{"formula": "4H-carborundum", "case": "complex formed by Ga replacing Si and Mg replacing Si, 4H polytype, charge 0, Cs symmetry, atom: the defect's Mg, with 4 C as neighbours", "xc": "r2SCAN", "on-site force constant (stiffest axis, with all other atoms held) [eV/Å²]": 12.1, "on-site force constant (middle axis, with all other atoms held) [eV/Å²]": 10.6, "on-site force constant (softest axis, with all other atoms held) [eV/Å²]": 7.54}
{"formula": "cubic yttrium sesquioxide", "case": "complex formed by Si replacing Y and an O vacancy, charge -1, C1 symmetry, atom: the defect's Si, with 2 O and 2 Y as neighbours", "xc": "r2SCAN", "on-site force constant (stiffest axis, with all other atoms held) [eV/Å²]": 23.5, "on-site force constant (middle axis, with all other atoms held) [eV/Å²]": 18.8, "on-site force constant (softest axis, with all other atoms held) [eV/Å²]": 9.06}